First-principles data

Crystal, Symmetry, Functional, Result
monoclinic La(OH)2F, P21/m, r2SCAN meta-GGA, distance to the convex hull 0.0 meV/atom; cohesive energy per atom 5.15 eV atom⁻¹; calculated density 4.63 g/cm³
hexagonal MgCu2Ga, P63/mmc, r2SCAN meta-GGA, PDOS(EF) of copper 3d orbitals per eV per atom of Cu 0.075; PDOS(EF) of gallium 4s orbitals per eV per atom of Ga 0.051; PDOS(EF) of gallium 4p orbitals per eV per atom of Ga 0.47
Rh6Zn5Ge, Cmmm, r2SCAN meta-GGA, minimum Rh–Ge interatomic distance 2.54 Å; minimum Rh–Zn interatomic distance 2.55 Å
hexagonal Zr4W3, P6/mmm, r2SCAN meta-GGA, Im ε_inter at ħω = 3 eV 17; Im ε_inter at ħω = 5 eV 11
Li4P3, Pnma, r2SCAN meta-GGA, (ρλ)_max (worst transport axis) 743 ×10⁻¹⁶ Ω m²
triclinic C30H22Cl6N6Pd, P-1, r²SCAN+rVV10, mean Bader atomic volume of palladium 20.1 Å^3; mean Bader atomic volume of carbon 10.4 Å^3; mean Bader atomic volume of nitrogen 13.1 Å^3; mean Bader atomic volume of hydrogen 6.2 Å^3; mean Bader atomic volume of chlorine 29.9 Å^3
hexagonal BaNi3Al2, P6/mmm, r2SCAN meta-GGA, mean Bader atomic volume of barium 23.2 Å^3; mean Bader atomic volume of nickel 19.4 Å^3; mean Bader atomic volume of aluminum 9.1 Å^3
orthorhombic WRh5Pt6, Immm, r2SCAN meta-GGA, tungsten electric field gradient (Vzz) -1.93 ×10²¹ V/m²; asymmetry parameter η of the W EFG tensor 0.73